Computed values

SevenNet-l3i5+D3(BJ) (machine-learned potential) predicts that ordered Hf0.75Zr0.25O2 (space group No. 25) has a volume of 11.1 Å³/atom. r2SCAN predicts that Mg6MnCoO8 (space group No. 123) has a theoretical gap between filled and empty bands at the mesh's k-points, which can be wider than the band gap (0 if under 0.1 eV) of 0.00 eV. Tersoff (force field) gives ordered Ge0.125Si0.875 (space group No. 8) (at 1 GPa) (remark: without LO-TO splitting) a highest zone-center phonon of 537 cm-1. PBE predicts that InGa5P6 (space group Cm) has a hole mass (harmonic mean over directions) of 0.212 m_e. MACE-MPA-0 (machine-learned potential) predicts that PbHg2STe2 (space group P3m1) has a formation energy of -0.15 eV/atom. MACE-MPA-0 (machine-learned potential) gives Li3Cl2Br (space group No. 187) (remark: without LO-TO splitting) a highest zone-center phonon of 408 cm-1. PBE gives KSbO2S (space group P4mm) (+2.25% shear strain between [001] and [110]) (remark: doubtful) a density of states within about 0.2 eV of the Fermi level of 0.299 states/eV per atom. MACE-MPA-0+D3(BJ) (machine-learned potential) predicts that GaAlSeS (space group No. 156) (remark: without LO-TO splitting) has a highest zone-center phonon of 422 cm-1. PBEsol predicts that Sr2PdAu3Ge4 (space group No. 72) (Ibam-type order, 50% pairs of dissimilar atoms) has a volume of 20.6 Å³/atom. HSE03 gives a sheet of SnSe (on the lattice of GeSe) a theoretical band gap of 1.28 eV. SevenNet-l3i5 (machine-learned potential) gives Zr2MoN3 (space group No. 71) a shear modulus (Hill average) of 91.69 GPa, a Young's modulus (Hill average) of 245.8 GPa, a Poisson's ratio (Hill average) of 0.341, a longitudinal speed of sound in a polycrystal of 7.091 km/s, a transverse speed of sound in a polycrystal of 3.487 km/s and an elastic Debye temperature of 512.6 K. MACE-MPA-0 (machine-learned potential) predicts that stannite copper manganese tin sulfide (+1.5% strain along the [100] axis, no transverse cell relaxation) has an energy relative to the unstrained cell of 1.128 meV/atom and a uniaxial stress, positive in tension of 1.163 GPa. GFN1-xTB (tight binding) gives In5GaP6 (space group P3m1) (+1.5% uniaxial strain along [0001]) a volume of 25.9 Å³/atom. PBEsol gives tetragonal calcium titanate perovskite a density of 4.071 g/cm³, a mean distance to the nearest neighbour of 2.037 Å, a lattice constant a of 5.345 Å, a lattice constant c of 7.763 Å and a mean distance from the Ca site to its 8 nearest neighbours of 2.543 Å. Measurements on it find a = 5.498, c = 7.783 Å (tetragonal, high-temperature phase, between 1498 and 1634 K). Measurements on CaTiO3 (perovskite, orthorhombic, Pnma) find a density of 4.01 g/cm³. PBEsol predicts that NiAuSi4 (space group No. 123) has a volume of 15.3 Å³/atom. PET-OMat-S (machine-learned potential) predicts that B4NPAs2 (space group No. 111) has an elastic constant C44 of 158.0 GPa.